First-principles data

crystal, symmetry, system, method, remark, result, experimental value
Cs2CeCl6, P-3m1, "(0001) surface, 18.0 Å film", N12-SX, doubtful: it includes the strain energy of another functional's geometry, E_surf 0.1 J m-2, -
lead dioxide(100) surface, "C2/m, no. 12", 7.8 Å thick film, HISS, -, calculated band gap 1.8 eV, "bulk PbO2 (β, P42/mnm): optical gap 1.7 eV"
yttrium nickel germanide (YNi6Ge6), "P-31m, no. 162", -, r²SCAN, -, N(E) within ~0.4 eV of E_F 0.522 states/eV per atom, -
ordered Ag3In0.25Al0.75, "P4/mmm, no. 123", -, r²SCAN, doubtful, N(E) within ~0.4 eV of E_F 0.305 states/eV per atom, -
Ti4WC4N, "R-3m, no. 166", "substitutional sulfur impurity at the nitrogen site (S_N), 1 out of 4", r²SCAN, -, N(E) within ~0.4 eV of E_F 0.340 states/eV per atom, -
ordered Mg0.5Zn1.5La, "P4/mmm, no. 123", -, HSE, doubtful: it relaxed to a cell whose proportions differ from the given one's by over 8%, volume 24 A^3/atom, -
Pt-Pd compound Pt3Pd, "P63/mmc, no. 194", "(0001)-oriented surface, 4.6 Å thick film", PBEsol+DMFT, -, maximum PM-phase persistent d-shell moment 0.089 Bohr magnetons; maximum short-time (τ = 0) d-shell moment 0.774 Bohr magnetons; quasiparticle mass enhancement 1.040, -
ordered GaP0.5Sb0.5(11-20) surface, "P3m1, no. 156", 10.2 Å thick film, HSE, -, calculated E_g^dir 1.480 eV, -
fcc iridium, "Fm-3m, no. 225", "substitutional hafnium (Hf_Ir), 1 out of 27", r²SCAN, -, unit-cell parameter a 3.859 angstrom; ⟨d⟩ from the doped site to its 12 NNs 2.725 angstrom; relative variation of the volume per atom 1.197 %, -
zinc blende indium antimonide, -, "substitutional germanium impurity at the indium site (Ge_In), 1 out of 16", SCAN, doubtful: it includes the strain energy of another functional's geometry, ΔE_sub 1.0 eV, -
HfTiTa2Pt2S12, "P1, no. 1", -, DFT-LDA, doubtful: it includes the strain energy of another functional's geometry, mixing enthalpy with respect to Cm HfTaPtS6 and Cm TiTaPtS6 -4.186 meV/atom, -
sodium lithium beryllium phosphide (NaLiBe2P2), "P-3m1, no. 164", "(11-20)-oriented surface, 7.3 Å thick film", GGA-PBEsol, -, electron affinity (EA) 3.2 eV, -